| Formula | Case | Method | Remark | IR band intensity per simulation cell (electric field along the surface normal) [km/mol] |
|---|---|---|---|---|
| α-cristobalite SiO2(101) with 4.9 single silanols per nm² | band of the bend of OH bonded to Si (mixed with the Si-O stretch of OH bonded to Si; the higher in wavenumber of 2 such; one mode per cell) at the reacting site before the step O-SiH2I* + H2O → O-SiH2(OH)* + HI (earlier: SiH2I2 binds at O-H and loses I as HI), 1.6 nm² cell | GGA-PBEsol | not checked against measurements | 100 |